Computed values

crystal; space group; case; functional; result
Ba2SrIn; P1; La substituting for Ba (11-fold site), 1 in 16; DFT-PBEsol; "lattice parameter along the a axis 7.309 Å; b-axis lattice constant 10.52 Å; lattice constant c 10.56 Å; average bond length at the dopant site (11 nearest neighbors) 3.869 Å; per-atom volume change ΔV/V_0 -1.661 %"
Rh2Pd; P-3m1, No. 164; -; DFT (r2SCAN); "lattice parameter along the a axis 2.713 Å; lattice constant c 6.638 Å"